Computed values

r2SCAN+D3(BJ) run on AgH₄MoNO₄ (space group I4̄) finished: conduction-band effective mass = 0.83 m_e
MS1 run on SrBaF₂Br₂ (space group P4mm) finished: volume = 24 Å3/atom
HSE run on BeCN2 (space group I-4m2) finished: a-axis length = 2.976 Å, c-axis lattice parameter = 8.545 Å, crystal density = 2.152 g/cm^3, average nearest-neighbor distance ⟨dNN⟩ = 1.351 Å, distance from beryllium to the closest atom in its first coordination shell = 1.748 Å, maximum first-shell bond length around beryllium = 1.748 Å
GFN1-xTB (tight binding) run on Al₄NPAs₂ (space group I4̄) finished: volume = 19 Å3/atom
HSE run on Zn₂BeHgS₄ (space group R3m) finished: conduction-band effective mass = 0.22 m_e
r²SCAN run on ordered Si₀.₅Ge₀.₅O₂ (space group Cc), (001) biaxial strain, ε∥ = +1.6%, ε⊥ = 0 finished: min. optical phonon freq. at Γ (imag. as negative) = 32.38 1/cm, average ε∞ = 2.310, long-wavelength refractive index n∞ averaged over polarisation directions = 1.520
rVV10 run on AgCaSeI (space group R3̄m), lattice parameters set to CaAgTeI values finished: min. optical phonon freq. at Γ (imag. as negative) = 19.69 1/cm
PET-OMat-S (machine-learned potential) run on FeGa2Te4 (space group P-42m), -1.2% uniaxial strain along [001] (remark: not the ground state; without LO-TO splitting) finished: highest optical phonon frequency at Γ = 210 1/cm